According to r2SCAN+rVV10, Y2SnS4 (Fd-3m, #227) has a G of 6.6 GPa, a modulus of elasticity of 19.2 GPa, a Poisson's ratio of 0.45, a ρ_calc of 3.71 g cm⁻³, an incompressibility K of 58.6 GPa and an elastic anisotropy (universal index) of 0.03.

At the DFT (r2SCAN) level, Zr6RuGa2 (P-62m, #189) shows a G of 52.3 GPa, a modulus of elasticity of 136 GPa, a Poisson's ratio of 0.30, a ρ_calc of 7.17 g cm⁻³, an incompressibility K of 114 GPa and an elastic anisotropy (universal index) of 0.05.

At the r2SCAN+rVV10 level, Ba4PdI4 (C2/m) shows a G of 5.9 GPa, a modulus of elasticity of 15.5 GPa, a Poisson's ratio of 0.31, a ρ_calc of 4.79 g cm⁻³, an incompressibility K of 12.8 GPa and an elastic anisotropy (universal index) of 5.0.

According to r2SCAN+U, SrMn2V2O8 (I4_1cd, #110) has a G of 38.6 GPa, a modulus of elasticity of 100 GPa, a Poisson's ratio of 0.30, a ρ_calc of 4.23 g cm⁻³, an incompressibility K of 81.8 GPa and an elastic anisotropy (universal index) of 0.03.

At the r2SCAN+rVV10 level, C12H6F2N2O4Zn (Fdd2, #43) shows a G of 8.0 GPa, a modulus of elasticity of 21.0 GPa, a Poisson's ratio of 0.32, a ρ_calc of 2.01 g cm⁻³, an incompressibility K of 16.7 GPa and an elastic anisotropy (universal index) of 4.5.

According to r2SCAN+rVV10, La4GeSbSe2 (P2/m) has a G of 37.2 GPa, a modulus of elasticity of 93.7 GPa, a Poisson's ratio of 0.26, a ρ_calc of 6.15 g cm⁻³, an incompressibility K of 64.5 GPa and an elastic anisotropy (universal index) of 1.3.

At the DFT (r2SCAN) level, TmCu4Al8 (I4/mmm, #139) shows a G of 73.2 GPa, a modulus of elasticity of 181 GPa, a Poisson's ratio of 0.24, a ρ_calc of 5.50 g cm⁻³, an incompressibility K of 115 GPa and an elastic anisotropy (universal index) of 0.04.

According to DFT (r2SCAN), Ca2ZnIn5 (I4/mmm, #139) has a G of 29.4 GPa, a modulus of elasticity of 72.3 GPa, a Poisson's ratio of 0.23, a ρ_calc of 6.09 g cm⁻³, an incompressibility K of 44.3 GPa and an elastic anisotropy (universal index) of 0.09.